Calculated properties

Q: What does rigid-ion Morse (force field) give for monoclinic SnGeSi6O16 (space group No. 12)?
A: The G_VRH is 137.7 GPa, the polycrystalline Young's modulus (Hill) is 357.2 GPa, the max. Γ phonon freq. (computed cell) is 1005 cm⁻¹, the ΔH_mix relative to SnSi3O8 (C2/m) and GeSi3O8 (C2/m) is 9.211 meV/atom, the polycrystalline Poisson's ratio ν (Hill average) is 0.297 and the polycrystalline longitudinal sound velocity is 9.970 km s⁻¹.